DFT results

formula  space group  case  theory  remark  result
O_i in a-In2O3  -  at a site where it rests at charge 0 as a peroxide ion, with O bonded to In at 2.13 Å, and O bonded to In at 2.11 Å, In at 2.17 Å  HSE06  a learned potential made the glass; not checked against measurements, and a related check on crystals missed; a single hole may be bound too weakly; one site in one model; includes a lasting rearrangement of the glass  correlation energy U including structural relaxation -0.67 eV
bare Ru(0001)  -  triisobutylaluminium adsorbed, 1.57 nm² cell  r2SCAN+rVV10  -  energy of molecular adsorption, with negative values meaning bound -3.22 eV
splitting of adsorbed CHCHC into adsorbed CCHC and one hydrogen adatom on the silicon-terminated (210) face of TiSi (axis lengths b < c < a)  -  -  rev-vdW-DF2  this method missed its lab check  forward barrier Ea,fwd, referenced to the adsorbed reactant 1.13 eV
OH⁻-induced splitting of the Si–O bond in the borosilicate glass model SiF3-OB(OH)2 under aqueous conditions  -  3 additional explicit water molecules, 1 M etchant, associative mechanism  r2SCAN-D4/SMD//B3LYP-D4  this method missed its lab check  Gibbs free energy of the reactant complex relative to the separated reactants at 25 °C -22.4 kJ/mol; free energy of TS1 (Si–O formation with H transfer) relative to the isolated reactants at 25 °C -6.6 kJ/mol; free-energy difference at 25 °C (first intermediate, an adduct, minus separated reactants) -83.1 kJ/mol; Gibbs free energy of TS2 (Si–O bond formation) relative to the separated reactants at 25 °C -48.8 kJ/mol; Gibbs energy ΔG of the 2nd intermediate (addition complex) relative to the infinitely separated reactants at 25 °C -60.8 kJ/mol; free-energy change from the separated reactants to the third transition state at 25 °C (breaking of the Si-O bond and transfer of 3 H) -33.5 kJ/mol
the gas-phase oxidative addition Ru(cymene) + NH3 → RuH(cymene)(NH2)  -  cymene: p-cymene  PW6B95-D3(BJ)//ωB97X-D3(BJ) (ωB97X-V for some structures)  the same calculation in ωB97M-V missed its lab check on transition metals' reaction enthalpies  298 K reaction enthalpy -164.6 kJ/mol
gaseous Gd(C12H22NO2)3 (C12H22NO2 has SMILES CCC(C=C([O-])C(C)(C)C)=NCCOC)  -  from the crystal with space group P-1, 2 formula units per primitive cell, hypothetical packing copied from the Nd analogue  rev-vdW-DF2  -  permanent dipole moment 2.16 D; mean Gd–O bond distance 2.445 Å; mean Gd–N bond distance 2.519 Å
IrCl⁺ + Cl + 2e⁻ channel in electron ionization of gaseous IrCl2  -  -  ωB97M-V//ωB97X-D3(BJ)  not checked against measurements  thermodynamic energy threshold E_thr at 0 K 12.94 eV
alpha-Al2O3  R-3c, rhombohedral  Fe replacing Al, charge 0, spin 5/2, about C3 symmetry, nucleus: Al with 6 O at 1.84 to 1.97 Å, 3.22 Å from the atom with the most spin, mean of 3 alike  PBEsol on HSE06 geometries  -  quadrupole coupling constant CQ(²⁷Al) 1.96 MHz; Voronoi spin population of the atom 0.005 electrons
tetragonal Ti2CN  I41/amd, tetragonal  Al interstitial, ordered alloy  PBEsol on r2SCAN geometries  not checked against measurements  Al defect formation energy (reference: elemental bulk Al) 7.53 eV
gas-phase ion-pair formation e⁻ + EtCHO → CH3CH2CO⁺ + H⁻ + e⁻  -  parent molecule: propanal  r2SCAN-D4//ωB97X-D3(BJ)  not checked against measurements  thermodynamic energy threshold E_thr at 0 K 9.80 eV
Σ15 (5-12)[11-2] symmetric tilt grain boundary in rock-salt MgO  -  -  PBEsol  not checked against measurements  specific grain boundary energy 2.219 J m-2
gaseous Mo(O)EtCl  -  name: chloro(ethyl)oxomolybdenum  B2GP-PLYP-D3(BJ)//ωB97X-D3(BJ)  not checked against measurements  vertical detachment energy of the rearranged negative ion 2.26 eV
gas-phase reaction Cu(nacnac)(CO) → Cu(nacnac) + CO  -  nacnac: N,N'-dimethyl-2,4-pentanediiminato  a collision-limit estimate on PBE0-D3(BJ)  not checked against measurements  upper-bound log10 k(p→∞) at 200 °C, with k in s⁻¹ 2.3; upper-bound log10 k(p→∞) at 300 °C, with k in s⁻¹ 5.1; upper-bound log10 k(p→∞) at 400 °C, with k in s⁻¹ 7.0
fragmentation of gaseous MoOF4⁺ to MoOF3⁺ and a neutral F atom  -  -  ωB97M-V//ωB97X-D3(BJ)  not checked against measurements  dissociation energy D_0 0.24 eV
gas-phase DEA channel Ta(SH)4 + e⁻ → Ta(SH)3 + SH⁻  -  -  ωB97M-V//ωB97X-D3(BJ)  not checked against measurements; a ground state's spin is unsure  thermodynamic energy threshold E_thr at 0 K 1.39 eV
the reaction 3 Ir(CH2CHCH2)(CO)3(g) + 5/3 Si3H8(g) → Ir3Si5(s) + 3 CH3CHCH2(g) + 9 CO(g) + 31/6 H2(g)  -  -  RPBE//rev-vdW-DF2  this method missed its lab check, putting depositions too far uphill  reaction energy without zero-point or thermal corrections -1.36 eV; Gibbs free energy of reaction at 200 °C and 1 bar partial pressure of each gas -9.24 eV; Gibbs free energy of reaction at 300 °C and 1 bar partial pressure of each gas -10.77 eV; Gibbs free energy of reaction at 400 °C and 1 bar partial pressure of each gas -12.29 eV
baddeleyite-type HfO2  -  Ru replacing Hf, charge -2, atom: O with 3 Hf at 2.06 to 2.11 Å, 2.9 Å from the defect  r2SCAN  -  ground-state partial charge on oxygen from Bader analysis -1.30 e; shift in the QTAIM atomic charge of O from its value in the defect-free crystal 0.05 e
Si-O bond breaking by NH3(aq) in SiO2 modeled as a Si(OSiH3)2F-OSiH3 cluster  -  3 additional explicit water molecules, 1 M etchant, associative mechanism  LC-ωPBE-D3(BJ)/SMD//B3LYP-D4  this method missed its lab check; the change with temperature is unreliable  lg(k/s⁻¹) per bond from Eyring theory at 80 °C and c(etchant) = 1 mol/L -0.1
SrTiO3 in non-crystalline form  -  reaction Sr-O + H2O → Sr-OH + H-O of one molecule with one Sr-O bond, at one 2.76 Å bond picked for a low transition state, with the attacked Sr bonded to 7 O, and the leaving O to 2 Ti and 2 Sr at angles of 93°, 95° and 135° to the bond, in the product  r2SCAN+rVV10  a learned potential made the glass; other bonds change too; the attacked bond doesn't fully break  atoms-in-molecules (AIM) charge on the Sr undergoing attack 1.65 e; partial charge (Bader) on the leaving O -1.39 e; net atomic charge of the molecule's O from Bader analysis -1.37 e; Bader charge on the transferred H atom 0.62 e
gaseous tris(dimethylamido)gallium (Ga(NMe2)3)  -  C atom (bonded to 3 H and N; one of 6 alike), isolated molecule  RPBE ΔSCF on r2SCAN+rVV10 geometries  its lab check passed, but lacked some of these elements  C 1s ionization potential (IP, relative to vacuum, aligned to one experimental line) 290.96 eV; C 1s core-level shift with respect to C bound to 4 H atoms in gaseous CH4 0.12 eV
a-SiBCN containing 8 at.% H (Si28B24N54C8H10 cell)  -  one HF molecule  PBE0-D3(BJ) on r2SCAN+rVV10 geometries  not checked against measurements; the glass is a bond-switching model; for the intact gas, which may also react with the glass  energy of solution at the energetically preferred site (w.r.t. the free gas, negative means bound, median of 5 model cells) -0.69 eV
SiHMe3 adsorbed on amorphous Si3N4 with 4.3 NH2 and 4.3 NH per nm²  -  coverage 0.86 per nm², intact  rev-vdW-DF2//r2SCAN+rVV10  not checked against measurements; one small patch, and a learned potential made the glass; the surface is metastable, as it has a lower form; at best metastable, as a reacted form is lower in r2SCAN+rVV10  adsorption energy E_ads (negative = exothermic) -0.40 eV
formation of RhH(CH3O)Cl(CO) from RhCl(CO) and CH3OH by gas-phase oxidative addition  -  -  PW6B95-D3(BJ)//ωB97X-D3(BJ)  the same calculation in ωB97M-V missed its lab check on activation energies  ΔH‡(298 K) relative to separated reactants on the triplet surface 135.3 kJ/mol
AlHI2 on Al/Sc-terminated Al3Sc(111)  -  -  detailed balance with unit sticking on rev-vdW-DF2  this method missed its lab check on binding energies; some starts fell apart, so it may be short-lived  log10(k_des/s⁻¹) at 200 °C -6.3; log10(k_des/s⁻¹) at 300 °C -2.3; log10(k_des/s⁻¹) at 400 °C 0.4